First-principles data

crystal	space group	system	method	remark	result	observed
MoRhCo2	P3m1	-	SevenNet-0 (machine-learned potential)	-	G_VRH 38.48 GPa; polycrystalline Young's modulus (Hill) 107.8 GPa; c11 271.3 GPa; c12 225.0 GPa; c13 95.17 GPa; c33 279.0 GPa	-
Ni3B (trinickel boride)	Pnma	uniaxial strain ε = +1.2% along [010]	r2SCAN meta-GGA	-	average DOS within approximately ±0.4 eV of the Fermi level 0.835 states/eV per atom; strain energy per atom 0.875 meV atom⁻¹; axial stress under uniaxial loading (tensile positive) 2.516 GPa	-
K2Au4CdS4	Ibam	-	DFT (PBE)	-	calculated minimum direct band gap 2.120 eV	-
Ge2ZrTiO6	I4mm	-	HSE06 hybrid DFT	-	calculated minimum direct band gap 3.778 eV	-
InAl2AsSb2	Cm	-	DFT-LDA	-	cell volume per atom 27.8 Å^3/atom	-
Hf3Nb4C3N4	Cm	+1% uniaxial strain along [010]	r2SCAN meta-GGA	-	average DOS within approximately ±0.4 eV of the Fermi level 0.316 states/eV per atom; strain energy per atom 1.499 meV atom⁻¹; axial stress under uniaxial loading (tensile positive) 4.245 GPa	-
ordered InTe0.25Se0.25S0.5	P3m1	-	MACE-MPA-0+D3(BJ) (machine-learned potential)	-	cell volume per atom 29.8 Å^3/atom	-
CdSn3O4	P4mm	at 1 GPa	DFT-LDA	-	cell volume per atom 16.2 Å^3/atom	-
TaNbO5	C2/m	-2% uniaxial strain along [010]	BLYP	-	calculated minimum direct band gap 2.041 eV	-
WS2 (tungsten(IV) sulfide)	-	2D sheet, +3% in-plane biaxial strain	DFT (PBE)	without LO-TO splitting	highest optical phonon frequency at Γ 410 cm⁻¹	-
NbOS	Cmmm	-	DFT (PBEsol)	-	formation energy -1.73 eV atom⁻¹	-
AgFeMn2O6	R3	-	HSE06 hybrid DFT	-	calculated E_gap 1.39 eV	-
Ni3Sb	Pm-3m	-	r2SCAN meta-GGA	-	bulk modulus B 187 GPa	-
ordered Ge0.5Si0.5O2	Ima2	-	HSE06@PBE	-	calculated minimum direct band gap 5.835 eV	-
C15 ZrV2	-	under biaxial strain of +0.5% in the (110) plane	AM05	-	average DOS within approximately ±0.2 eV of the Fermi level 1.897 states/eV per atom	-
CdMg2ZnO4	Pm	-	DFT (PBEsol)	-	cell volume per atom 12.9 Å^3/atom	-
WTaGeSi3	P4mm	-	DFT (PBEsol)	-	formation energy -0.38 eV atom⁻¹	-
Hf3Se5Te	-	2D sheet	DFT (PBE)	-	ionisation energy 5.32 eV	-
Co2Cu3Al2	R3m	-	DFT (PBEsol)	-	average DOS within approximately ±0.2 eV of the Fermi level 0.753 states/eV per atom; electron spin polarization in an energy window around EF -49.23 %; maximum local spin moment 1.622 μB	-
alpha-sodium aluminum dioxide	-	uniaxial strain ε = -0.5% along [1-100]	DFT (PBEsol)	-	effective mass of electrons 0.39 mₑ	-
ordered Sb2Se1.5Te1.5	P-1	(001)-plane biaxial strain: +2%, cell clamped out of plane	PET-OMat-S+D3(BJ) (machine-learned potential)	-	strain energy per atom 5.627 meV atom⁻¹; average in-plane stress (tensile positive) 1.523 GPa	-
alpha-NaOH	Cmcm	+4.5% biaxial strain in the (001) plane, other dimensions held	PBEsol+D3(BJ)	-	calculated minimum direct band gap 2.673 eV	-
ordered Hf0.5Ti0.5O2	C2/m	under biaxial strain of +3% in the (001) plane	B3LYP+D3(BJ)-ATM	-	calculated E_gap 5.12 eV	Hf0.5Ti0.5O2 (orthorhombic, Pbcn): optical gap = 3.42 eV (film, annealed, indirect allowed transition, XPS Hf:Ti 0.38:0.62, optical absorption)
GaBPSb	R3m	-	MACE-MPA-0 (machine-learned potential)	without LO-TO splitting	highest optical phonon frequency at Γ 588 cm⁻¹	-